First-principles data

crystal  space group  case  method  result
Pd6NiBi  P4/mmm  +1% uniaxial strain along [001]  PBEsol  N(E) within ~0.2 eV of EF 1.439 states/eV per atom; spin polarization near EF -42.18 %; maximum spin magnetic moment on a single atom 0.708 μ_B; magnetocrystalline anisotropy energy density (positive for an easy axis) -0.602 MJ/m³; orbital magnetic moment of the most magnetic element 0.093 μ_B; elastic strain energy 0.289 meV per atom
PdCu  Pmmn  on the lattice of PdAg  HSE06  N(E) within ~0.2 eV of EF 0.253 states/eV per atom; ⟨vF⟩ 8.441 10⁵ m/s; polycrystalline shear modulus in the Voigt-Reuss-Hill approximation 22.51 GPa; VRH Young's modulus 58.03 GPa; Hill-averaged Poisson ratio 0.289; longitudinal acoustic velocity (polycrystalline average) 2.953 km/s
monoclinic La₂Cu₂Au₃  C2/m  -  LDA  N(E) within ~0.2 eV of EF 0.588 states/eV per atom
rhombohedral CoPdSn₆  R3̄  keeping the CoCuSn₆ lattice  r2SCAN  N(E) within ~0.2 eV of EF 0.584 states/eV per atom; elastic constant C11 88.29 GPa; elastic constant C12 91.22 GPa; elastic constant C13 66.03 GPa; elastic constant C33 81.91 GPa; elastic constant C44 -0.61 GPa
hexagonal TaMoC₂  P6̄m2  -  v2-sregTM  N(E) within ~0.2 eV of EF 0.517 states/eV per atom; ⟨vF⟩ 3.575 10⁵ m/s
orthorhombic Sr₃C  Cmme  pressure: 0.5 GPa  HSE06  N(E) within ~0.2 eV of EF 0.711 states/eV per atom
orthorhombic ordered Nb₃Al₀.₅Ga₀.₅C  Amm2  biaxial ε∥ = +1%, (010) plane  PBEsol  N(E) within ~0.2 eV of EF 0.435 states/eV per atom; elastic strain energy 2.528 meV per atom; average in-plane stress (σxx + σyy)/2 (tensile > 0) 2.721 GPa
hexagonal SrPdCu₄  P6̄m2  biaxial ε∥ = +1.5%, (0001) plane  HSE12s  N(E) within ~0.2 eV of EF 0.223 states/eV per atom
orthorhombic Hf₄CoGa₃  Pmm2  -  PBEsol  N(E) within ~0.2 eV of EF 0.645 states/eV per atom
cubic Laves phase YCo2  Fd-3m  -0.8% biaxial strain in the (111) plane  mBEEF  N(E) within ~0.2 eV of EF 0.740 states/eV per atom; spin polarization near EF -46.77 %; maximum spin magnetic moment on a single atom 1.217 μ_B
monoclinic OsSe₄  C2/m  -  TASK  N(E) within ~0.2 eV of EF 0.224 states/eV per atom
monoclinic Ta₂Mo₄C₃  C2/m  biaxial ε∥ = -0.8%, (001) plane  r2SCAN  N(E) within ~0.2 eV of EF 0.414 states/eV per atom; elastic strain energy 2.478 meV per atom; average in-plane stress (σxx + σyy)/2 (tensile > 0) -3.977 GPa
rhombohedral ZnTiH₆  R3̄m  -  LDA  N(E) within ~0.2 eV of EF 0.338 states/eV per atom
orthorhombic NbPt₂  Immm  -  AM05  N(E) within ~0.2 eV of EF 0.551 states/eV per atom; ⟨vF⟩ 6.112 10⁵ m/s
niccolite (NiAs)  -  +2.25% equibiaxial strain in (0001), other strain components zero  r2SCAN+SOC  N(E) within ~0.2 eV of EF 0.567 states/eV per atom; ⟨vF⟩ 5.501 10⁵ m/s
PbHgSe2  Amm2  at 2 GPa  LDA  N(E) within ~0.2 eV of EF 0.327 states/eV per atom; ⟨vF⟩ 4.281 10⁵ m/s
orthorhombic TiWCu₂Rh₂  Imm2  -  r2SCAN  N(E) within ~0.2 eV of EF 0.947 states/eV per atom
orthorhombic TiCu₃Al  Cmcm  -  optB88-vdW  N(E) within ~0.2 eV of EF 0.450 states/eV per atom
orthorhombic La₃YBiSb₃  Amm2  -  HSEsol  N(E) within ~0.2 eV of EF 0.079 states/eV per atom
tetragonal TaMoCo  I4mm  -  vdW-DF-cx  N(E) within ~0.2 eV of EF 1.341 states/eV per atom; ⟨vF⟩ 2.702 10⁵ m/s; spin polarization near EF -2.11 %; maximum spin magnetic moment on a single atom 0.923 μ_B
monoclinic LaRuGeSi  P2₁/m  -  LDA  N(E) within ~0.2 eV of EF 0.417 states/eV per atom
LaZrPd6  P4/mmm  +0.75% uniaxial strain along [100]  r2SCAN-L  N(E) within ~0.2 eV of EF 0.193 states/eV per atom; elastic strain energy 0.423 meV per atom; stress along the uniaxial loading direction (positive for tension) 1.103 GPa
rhombohedral LaZrN₂  R3̄m  biaxial ε∥ = +0.75%, (0001) plane  SG4  N(E) within ~0.2 eV of EF 0.264 states/eV per atom; ⟨vF⟩ 7.503 10⁵ m/s; elastic strain energy 1.475 meV per atom; average in-plane stress (σxx + σyy)/2 (tensile > 0) 2.355 GPa
Sc4CoAg3  P4/mmm  +3.6% uniaxial strain along [001]  AM05  N(E) within ~0.2 eV of EF 0.936 states/eV per atom; maximum spin magnetic moment on a single atom 0.000 μ_B
trigonal IrAgCuAl₅  P3m1  -  SCAN  N(E) within ~0.2 eV of EF 0.317 states/eV per atom
Cd5S3SeTe  R3m  at 8 GPa  PBEsol  N(E) within ~0.2 eV of EF 0.139 states/eV per atom
Pd6Ag2B  Fm-3m  -  SCAN  N(E) within ~0.2 eV of EF 0.393 states/eV per atom
Mg2AlSi2  Immm  -1.6% uniaxial strain along [010]  N12-SX  N(E) within ~0.2 eV of EF 0.279 states/eV per atom
trigonal Pt₂NiCuAl₆  P3m1  keeping the Pt₂NiAgAl₆ lattice  optB88-vdW  N(E) within ~0.2 eV of EF 0.203 states/eV per atom
orthorhombic PbSiGe₂  Pmm2  keeping the SnSiGe₂ lattice  LDA  N(E) within ~0.2 eV of EF 0.097 states/eV per atom
rhombohedral Cu₂Zn₃Ga₃  R32  -  HSE06  N(E) within ~0.2 eV of EF 0.131 states/eV per atom
Au2In3Sb2  Fmm2  at 6 GPa  PBEsol  N(E) within ~0.2 eV of EF 0.400 states/eV per atom